A Zn atom (bonded to 3 O and 1 H; to 4 O without the defect; 2.04 Å from the defect) at interstitial H (charge -1; as H on metal; nearest metals Ga at 1.6 Å, Zn at 2.0 Å, Ga at 2.7 Å, Ga at 2.8 Å and Zn at 3.0 Å) in a-InGaZnO4 cooled at a rate of 3 × 10¹² K/s was studied in LAK on r²SCAN geometries (remark: such values missed their lab check; a learned potential made the glass; usually not the lowest form at this charge), where its ⁶⁷Zn quadrupole coupling constant (C_Q) equals 38.4 MHz.